First-principles data

With GGA-PBEsol, we obtain for N diffusion in bulk hcp Ru (remark: the same calculation in r2SCAN missed its lab check) an energy of the substitutional N above the most stable state of N there of 1.79 eV and an energy of the interstitial N above the most stable state of N there of 0.00 eV.